Simulation summary

Pt4Pd5In4 in P-1, Zn substituting for In, 1 in 8 | DFT (PBEsol) | density of states within about 0.4 eV of the Fermi level: 0.424 states/eV per atom
trigonal HfS₂SnTe₂ in P3̄m1, No. 164, neutral Te vacancy (VTe), supercell size: 24 atoms | HSE06+D3(BJ) | density of states within about 0.4 eV of the Fermi level: 0.234 states/eV per atom
trigonal intermetallic Pd₄Ag₅Sn₃ in P3m1, No. 156, Bi incorporated on the Sn sublattice (BiSn) (next to 6 Ag and 6 Sn), 1/12 substitution | DFT (PBEsol) | density of states within about 0.4 eV of the Fermi level: 0.361 states/eV per atom
triclinic AsGeSbSr₂ in P1̄, No. 2, Au incorporated on the Ge sublattice (AuGe), 1/6 substitution | SG4 | density of states within about 0.4 eV of the Fermi level: 0.224 states/eV per atom
tetragonal GeNi₅S₂ in I4/mmm, No. 139 | DFT (r2SCAN) | density of states within about 0.4 eV of the Fermi level: 0.574 states/eV per atom
tetragonal GeMg₂SiSr₂ in P4mm, No. 99, neutral N interstitial defect (Nᵢ), supercell size: 24 atoms | vdW-DF3-opt1 | density of states within about 0.4 eV of the Fermi level: 0.265 states/eV per atom
TaN in P-62m, Cu substituting for Ta (3-fold site), 1 in 18 | rVV10 | density of states within about 0.4 eV of the Fermi level: 0.203 states/eV per atom
tetragonal cesium copper fluoride CsCuF₃ in I4/mcm, No. 140, neutral H interstitial defect (Hᵢ), supercell size: 30 atoms | mTASK | density of states within about 0.4 eV of the Fermi level: 0.256 states/eV per atom
Rh2Ni5Al7 in P2/m, neutral Al-on-Ni antisite (site 2 of 3), 28-atom cell | LAK | density of states within about 0.4 eV of the Fermi level: 0.386 states/eV per atom
rhombohedral intermetallic SrMgPdZn in R3m, No. 160 | rev-vdW-DF2 | density of states within about 0.4 eV of the Fermi level: 0.492 states/eV per atom
cubic intermetallic Rh₇In in Fm3̄m, No. 225, neutral In vacancy (VIn), supercell size: 32 atoms | BLYP | density of states within about 0.4 eV of the Fermi level: 1.206 states/eV per atom
cubic BaFeO₃ in Pm3̄m, No. 221 | r²SCAN+rVV10 | density of states within about 0.4 eV of the Fermi level: 0.160 states/eV per atom | spin polarisation near the Fermi level: 36.79 % | largest spin moment on one atom: 3.406 μB
VPd12 in Im-3, Au substituting for Pd, 1 in 24 | r²SCAN+SOC | density of states within about 0.4 eV of the Fermi level: 1.153 states/eV per atom
rhombohedral strontium magnesium zinc germanide SrMg₂Zn₂Ge₂ in R3̄m, No. 166, Sb incorporated on the Ge sublattice (SbGe), 1/8 substitution | DFT (r2SCAN) | density of states within about 0.4 eV of the Fermi level: 0.250 states/eV per atom
trigonal intermetallic Pt₂Cu in P3m1, No. 156, Pd incorporated on the Pt sublattice (PdPt) (site 1 of 4), 1/24 substitution | r²SCAN+D3(BJ)-ATM | density of states within about 0.4 eV of the Fermi level: 0.768 states/eV per atom
cubic intermetallic AlPt₂₇Pd₄ in Pm3̄m, No. 221 | r²SCAN+SOC | density of states within about 0.4 eV of the Fermi level: 1.244 states/eV per atom
rhombohedral intermetallic LaRuPd₂Al₄ in R3̄m, No. 166, neutral interstitial Al (Alᵢ), supercell size: 32 atoms | hybrid DFT (HSE06) | density of states within about 0.4 eV of the Fermi level: 0.335 states/eV per atom
Sn3Ge3Si in Imm2 | rev-vdW-DF2 | density of states within about 0.4 eV of the Fermi level: 0.081 states/eV per atom
ScCu4In in F-43m, Ni substituting for Cu, 1 in 16 | DFT (PBEsol) | density of states within about 0.4 eV of the Fermi level: 0.386 states/eV per atom
cubic intermetallic ZrIn₆ in Fm3̄m, No. 225, Ag incorporated on the In sublattice (AgIn), 1/24 substitution | MS-B86bl | density of states within about 0.4 eV of the Fermi level: 0.494 states/eV per atom
Nb3Cu in P4/nmm, neutral Cu vacancy, 32-atom cell | r²SCAN+SOC | density of states within about 0.4 eV of the Fermi level: 0.885 states/eV per atom
rhombohedral intermetallic BaIr₂RhGa₄ in R3̄m, No. 166 | DFT (r2SCAN) | density of states within about 0.4 eV of the Fermi level: 0.413 states/eV per atom
L12 TaRh3 in Pm-3m, Pb substituting for Ta, 1 in 8 | HSE12 | density of states within about 0.4 eV of the Fermi level: 0.327 states/eV per atom
C15 ScAl2 in Fd-3m | AM05 | density of states within about 0.4 eV of the Fermi level: 0.553 states/eV per atom
HfSi2 in C2/c | hybrid DFT (HSE06) | density of states within about 0.4 eV of the Fermi level: 0.213 states/eV per atom
tetragonal calcium gold fluoride CaAuF₄ in I4/mcm, No. 140 | DFT (r2SCAN) (remark: doubtful: the average over energy may be far from the value at the Fermi level itself, and can even change the other way) | density of states within about 0.4 eV of the Fermi level: 0.431 states/eV per atom
monoclinic intermetallic Sc₄Zr in C2/m, No. 12, Hf incorporated on the Sc sublattice (HfSc), 1/24 substitution | DFT (PBEsol) | density of states within about 0.4 eV of the Fermi level: 1.477 states/eV per atom
trigonal zirconium titanium selenide ZrTi₃Se₈ in P3̄m1, No. 164 | rev-vdW-DF2 | density of states within about 0.4 eV of the Fermi level: 0.322 states/eV per atom | energy of mixing from TiSe2 and ZrSe2 in the P-3m1 structure: 14.65 meV/atom
xifengite (Fe₅Si₃), Li incorporated on the Fe sublattice (LiFe) (8-fold site), doped with 3.33% lithium | BEEF-vdW | density of states within about 0.4 eV of the Fermi level: 0.847 states/eV per atom | spin polarisation near the Fermi level: -35.73 % | net spin moment of the cell: 41.7 μB | largest spin moment on one atom: 1.796 μB
orthorhombic SbSc₄Te₃ in Pmm2, No. 25 | AM05 | density of states within about 0.4 eV of the Fermi level: 0.660 states/eV per atom
tetragonal niobium molybdenum oxide NbMoO₅ in P4/nmm, No. 129, N incorporated on the O sublattice (NO) (next to 1 Nb), 1/20 substitution | HSEsol | density of states within about 0.4 eV of the Fermi level: 0.171 states/eV per atom
rhombohedral AsHfPZr in R3m, No. 160 | DFT (r2SCAN) | density of states within about 0.4 eV of the Fermi level: 0.192 states/eV per atom